zinc-blende boron nitride, nearest-neighbor C(B)–Si(B) pair, charge +1, spin 1/2, about Cs symmetry, nucleus: Si with 4 N at 1.63 to 1.69 Å, part of the defect, 2.84 Å from the atom with the most spin / PBEsol on HSE06 geometries (remark: this charge is never the stable one; the isotropic part lacks core polarization) / A_iso(²⁹Si): 4.81 MHz / anisotropic part b of the silicon-29 hyperfine interaction (where A∥ = a + 2b): 0.70 MHz
CoSi2 (Fm-3m), interstitial O, having pushed one Co off its site / DFT-PBEsol (remark: not checked against measurements) / ΔEf relative to the most stable O site (Co-rich limit set by E_f = 0 for a native defect): 0.00 eV / ΔEf relative to the most stable O site (Si-rich limit set by E_f = 0 for a native defect): 0.66 eV / ΔEf relative to the most stable O site (midpoint chemical potentials): 0.23 eV
outward diffusion of H at the Si-terminated MnP-type RhSi(011) surface, axes b < a < c, the most weakly bound atom of an adsorbed layer of 10.1 H atoms/nm² (8 per cell), with the others left on the surface, from its most stable site 2.15 to 4.3 Å deep to that up to 2.15 Å deep, no tunneling / rev-vdW-DF2 + harmonic transition-state theory (remark: not checked against measurements) / common logarithm of the first-order rate constant (s⁻¹) at 200 °C: 9.5 / common logarithm of the first-order rate constant (s⁻¹) at 300 °C: 10.2 / common logarithm of the first-order rate constant (s⁻¹) at 400 °C: 10.6
amorphous mixed oxide of indium, gallium and zinc in the atomic proportions 1:3:2, O atom (bonded to 1 In and 2 Ga; 2.90 Å from the defect) at an O vacancy (charge +2; the missing O was bonded to 1 In, 1 Ga and 2 Zn; nearest metals Ga at 1.9 Å, Zn at 2.3 Å, Zn at 2.3 Å, In at 2.8 Å and Zn at 3.4 Å) / DFT-r2SCAN (remark: not checked against measurements; a learned potential made the glass; without the cell's charged background, about 0.2 eV higher per unit of positive charge; with the core hole its sign may differ) / initial-state O 1s binding energy relative to the average for oxygen in the defect-free film: 0.10 eV / initial-state contribution to the O 1s binding energy shift, referenced to the same atom with no defect present: 0.03 eV
alpha-alumina, nearest-neighbor Ge(Al)–Zn(Al) pair, charge +1, spin 1/2, about C1 symmetry, nucleus: Al with 6 O at 1.85 to 1.95 Å, 1.86 Å from the atom with the most spin / DFT-HSE06 (remark: the isotropic part lacks core polarization) / smallest-magnitude principal value of the ²⁷Al hyperfine tensor: -10.4 MHz / principal ²⁷Al hyperfine coupling of second-largest magnitude: -10.4 MHz / principal ²⁷Al hyperfine coupling of largest magnitude: -11.7 MHz
gallium nitride, nearest-neighbor Fe(Ga)–Sc(Ga) pair, charge +1, spin 2, about C1 symmetry, nucleus: Ga with 4 N at 1.92 to 1.98 Å, 3.23 Å from the atom with the most spin / r2SCAN on HSE06 geometries / CQ(⁶⁹Ga): 17.2 MHz / Voronoi spin population of the atom: 0.015 electrons
Co50Mo50 as a non-crystalline solid, melt-quench amorphous model, starting magnetic order ferromagnetic / DFT-PBEsol (remark: a learned potential made the glass) / mean local moment magnitude: 0.06 μ_B / largest local magnetic moment magnitude: 1.00 μ_B
bixbyite indium oxide (Ia-3), nearest-neighbor N(O)–Ti(In) pair, charge +2, on the In site with 6 O at 2.13 to 2.23 Å, atom: Ti with 1 N at 1.93 Å and 5 O at 1.98 to 2.06 Å, part of the defect / HSE06 ΔSCF on r2SCAN geometries (remark: such values missed their lab check, which had only other elements) / Ti 2p XPS chemical shift vs. Ti on the In site (q = +1): -0.44 eV
HCOOH* decomposition into HCO* and OH* on the Ru(0001) surface carrying 2.5 acac groups per nm², 1.59 nm² cell, acac: acetylacetonate / harmonic transition-state theory on rev-vdW-DF2 (remark: this method missed its lab check on clean surfaces' barriers) / log10 kf(200 °C) in s⁻¹: 12.1 / log10 kf(300 °C) in s⁻¹: 12.3 / log10 kf(400 °C) in s⁻¹: 12.5
F-43m InAs containing 5.6×10²⁰ cm⁻³ of Cl_As defects (3.12% of As sites), periodic array of neutral dopants, at the undoped r2SCAN+rVV10 lattice, site symmetry mm2, no spin-orbit coupling / HSE06 on r2SCAN geometries (remark: not checked against measurements) / computed energy gap of the pure host crystal: 0.381 eV
monoclinic ZrO2 (P21/c), Ir on Zr's site, charge +2, spin 3/2, about C1 symmetry, nucleus: O with 1 Ir at 1.87 Å and 2 Zr at 2.18 to 2.25 Å, 1.87 Å from the atom with the most spin / r2SCAN on HSE06 geometries / ¹⁷O nuclear quadrupole coupling e²Qq/h: -5.01 MHz / Voronoi spin population of the atom: 0.278 electrons
gaseous CuCp(NCMe), name: (acetonitrile)(cyclopentadienyl)copper / ωB97M-V//ωB97X-D3(BJ) / N 2p character of the added electron's orbital after structural rearrangement of the anion: 52 % / C 2p character of the added electron's orbital after structural rearrangement of the anion: 18 % / Cu 4s character of the added electron's orbital after structural rearrangement of the anion: 16 % / C 2s character of the added electron's orbital after structural rearrangement of the anion: 7 % / root-mean-square (RMS) radius of the attached electron's orbital in the structurally rearranged anion: 1.8 Å